Simulation summary

RPA@r2SCAN predicts that tetragonal GaLi2BS4 (space group I-4) has a formation energy of -1.15 eV/atom.